Ba1 Cu1 S4 (P4/m, no. 83); anisotropic Eliashberg theory in PBEsol; superconducting critical temperature Tc (anisotropic Migdal–Eliashberg): 0.0 K
Li1 Sc2 Tc1 (Fm-3m, no. 225); anisotropic Eliashberg theory in PBEsol; superconducting critical temperature Tc (anisotropic Migdal–Eliashberg): 0.0 K
Ru1 Sn2 (Fm-3m, no. 225); anisotropic Eliashberg theory in PBEsol; superconducting critical temperature Tc (anisotropic Migdal–Eliashberg): 8.2 K
LuCuSb2 (P4/nmm); anisotropic Eliashberg theory in PBEsol; superconducting critical temperature Tc (anisotropic Migdal–Eliashberg): 0.2 K
LiTi2S4 (C2/m); anisotropic Eliashberg theory in PBEsol; superconducting critical temperature Tc (anisotropic Migdal–Eliashberg): 0.4 K
CuCdSb (F-43m); anisotropic Eliashberg theory in PBEsol; superconducting critical temperature Tc (anisotropic Migdal–Eliashberg): 0.0 K
F1 O1 Ti1 (P4/mmm, no. 123); anisotropic Eliashberg theory in PBEsol; superconducting critical temperature Tc (anisotropic Migdal–Eliashberg): 18.2 K
C11b NbSi2; anisotropic Eliashberg theory in PBEsol; superconducting critical temperature Tc (anisotropic Migdal–Eliashberg): 0.0 K; vs experimental value: NbSi2 (P6222): superconducting temperature 0.13 K
Heusler Rh2CuSn (Fm-3m, no. 225); anisotropic Eliashberg theory in PBEsol; superconducting critical temperature Tc (anisotropic Migdal–Eliashberg): 0.0 K
Ba1 F1 N1 (C2/m, no. 12); anisotropic Eliashberg theory in PBEsol; superconducting critical temperature Tc (anisotropic Migdal–Eliashberg): 0.0 K
Be3 Cu1 Mo2 (P6_3/mmc, no. 194); anisotropic Eliashberg theory in PBEsol; superconducting critical temperature Tc (anisotropic Migdal–Eliashberg): 0.0 K
La4 Pt1 Zn1 (Pmn2_1, no. 31); anisotropic Eliashberg theory in PBEsol; superconducting critical temperature Tc (anisotropic Migdal–Eliashberg): 5.1 K
Ti3GeC2 (P63/mmc); anisotropic Eliashberg theory in PBEsol; superconducting critical temperature Tc (anisotropic Migdal–Eliashberg): 0.0 K
Cu1 Li2 Si2 (I4_1/amd, no. 141); anisotropic Eliashberg theory in PBEsol; superconducting critical temperature Tc (anisotropic Migdal–Eliashberg): 0.0 K
RhCuH2 (R-3m); anisotropic Eliashberg theory in PBEsol; superconducting critical temperature Tc (anisotropic Migdal–Eliashberg): 2.7 K
Mo1 Ti1 (Cmmm, no. 65); anisotropic Eliashberg theory in PBEsol; superconducting critical temperature Tc (anisotropic Migdal–Eliashberg): 6.9 K; vs experimental value: Ti0.5Mo0.5 (alloy, β, Im-3m): superconducting temperature 1.8 K (polycrystal, quenched from 1100 °C, magnetic)